First-principles data

m-zirconium(IV) oxide, vanadium atom occupying a Zr lattice site, net spin 1 μB at charge 0 and 2 μB at charge -1 by HISS -> total mass-weighted distortion ΔQ (0/-1) 2.91 amu^½ Å, maximum atomic displacement between charge states 0 and -1 0.22 Å
Al_Ga near the a-Al2O3/a-InGaZnO4 interface, 0.3 Å into the amorphous InGaZnO4 from interface 2, at a site bonded to 5 O by r²SCAN (remark: one site in one model; involves a charge at which the stack's own anions bond to each other; not converged with the cell's size; the same calculation in HSE06 missed its lab check) -> effective correlation energy U_eff at charge state +1 0.15 eV
amorphous In-Ga oxide (In:Ga = 1:2), Ga atom (bonded to 5 O; 3.84 Å from the defect) at an O vacancy holding one H (charge +1; as H on metal; the missing O was bonded to 1 In and 3 Ga; nearest metals Ga at 1.9 Å, Ga at 1.9 Å, Ga at 2.2 Å, In at 2.3 Å and Ga at 3.4 Å) by LAK on r2SCAN geometries (remark: such values missed their lab check; a learned potential made the glass; the sign means little, as η is near 1) -> ⁷¹Ga C_Q 16.8 MHz
clean β-Si3N4(10-10) surface, C atom (in C6H6N; bonded to N and 2 C) of reacted aniline (split into C6H6N (on Si) and H (on N)), coverage 0.76 per nm² by r2SCAN ΔSCF on r2SCAN+rVV10 geometries (remark: not checked against measurements; other products may be lower; less sure, as electrons probably drifted into a level that the hole pulls down) -> C 1s CLS (ref. C bonded to N and 2 C in gaseous aniline) 0.97 eV, final-state (screening) part of the C 1s shift (relative to C bonded to N and 2 C in gaseous aniline) -1.62 eV